crystal & symmetry & system & theory & remark & result & expt. \\
\hline
Sr2Bi2O7 & Fd-3m & - & DFT (r2SCAN) & - & volume 15.2 Å3/atom & - \\
In3DyO6(111) & Pcca, No. 54 & - & DFT (r2SCAN) & - & surface energy 0.98 J/m^2 & - \\
CrNbMo$_{2}$O$_{10}$ & P2$_{1}$/m & - & r2SCAN+U & - & compression modulus 93 GPa & - \\
PtHgCd & P$\bar{6}$2m & - & DFT (r2SCAN) & - & volume 18.7 Å3/atom & - \\
N-diniobium pentoxide & C2/m & - & hybrid DFT (HSE06) & - & calculated band gap 3.19 eV & Nb2O5 (phase not stated): band gap = 3.4 eV (n-type) \\
(10$\bar{1}$1)-oriented Ba$_{2}$HfTaO$_{6}$ surface & P6$_{3}$/mmc & - & DFT (r2SCAN) & perhaps lowered by a distortion & surface energy 1.36 J/m^2 & - \\
Sr$_{16}$LaZr$_{7}$O$_{32}$ & P$\bar{1}$ & - & r2SCAN0 & the magnetic order is undecided & highest magnetic moment on any atom 0.46 Bohr magnetons; saturation magnetization 0.01 T & - \\
Ir$_{8}$Pd$_{3}$Hg$_{3}$CdGa$_{3}$Al$_{6}$ & P4mm & - & DFT (r2SCAN) & - & magnetization M 0.00 μB/atom & - \\
TaFe$_{4}$Al$_{2}$ & R$\bar{3}$m & - & DFT (r2SCAN) & - & volume 13.0 Å3/atom & - \\
(001)-oriented BaO$_{3}$ surface & P$\bar{4}$2$_{1}$m & - & r2SCAN+rVV10 & - & surface energy 0.87 J/m^2 & - \\
CuHgBe$_{5}$AlTe$_{8}$ & P$\bar{4}$2m & - & DFT (r2SCAN) & - & volume 25.2 Å3/atom & - \\
Ti$_{12}$(PO$_{4}$)N$_{12}$ & I$\bar{4}$3m & - & DFT (r2SCAN) & - & crystal density 4.77 g cm⁻³; E$_{hull}$ (compound itself excluded from the hull) 89 meV/atom; E$_{coh}$ per atom 6.42 eV per atom; N(E$_{F}$) 0.28 per eV per atom & - \\
Sr$_{2}$CePtO$_{6}$ & P2$_{1}$/c & - & r2SCAN+U & - & crystal density 7.13 g cm⁻³; E$_{hull}$ (compound itself excluded from the hull) -8 meV/atom & - \\
Ti5O7 & C2/m & (401) surface & DFT (r2SCAN) & - & surface energy 1.12 J/m^2 & - \\
(210)-oriented BiMgSbO$_{6}$ surface & P4$_{2}$nm & - & DFT (r2SCAN) & may be polar & surface energy 1.29 J/m^2 & - \\
(100)-oriented KGaSe$_{2}$ surface & I4/mcm & - & r2SCAN+rVV10 & - & surface energy 0.37 J/m^2 & - \\